DFT results

Formula	Space group	System	Method	Remark	Result
Pt14CuGe	P-1	-	DFT (r2SCAN)	-	heat of formation -0.09 eV atom⁻¹
Y₃MoO₆	R-3, rhombohedral	-	PBEsol with ACBN0's U's	-	bandgap calculated with ACBN0 1.93 eV
Al₅As₃S₃	Pna2₁, orthorhombic	-	hybrid DFT (HSE06)	-	calculated energy band gap 3.10 eV
Ba₃LaRu₂Ta₂O₁₂	Pn-3m, cubic	neutral v_{O}	DFT (r2SCAN)	-	vacancy-induced change in total magnetic moment 0.00 μ_B
Hf₂AlN MAX phase (0001)	-	-	PET-MAD, on structures that it relaxed and DFT didn't	on the Al side of (0001), nearest to Al	H₂O dissociation barrier from the adsorbed state, with energies and relaxed structures from a machine-learned interatomic potential 0.43 eV; ETS for H₂O dissociation (relaxed and evaluated with an ML potential) -0.35 eV
Li₇Hf₁₄N₁₈	C2/m, monoclinic	compare: mixture	RPBE	-	volume V from the Hammer–Hansen–Nørskov functional (RPBE) 11.24 Å³/atom; RPBE formation energy -1.295 eV atom⁻¹
Mg2SnSe4	I4/mmm	-	r2SCAN+rVV10	-	magnetic moment 0.00 Bohr magnetons per atom
CuGaSiTe₄	I-4, tetragonal	-	r2SCAN+rVV10	-	heat of formation -0.20 eV atom⁻¹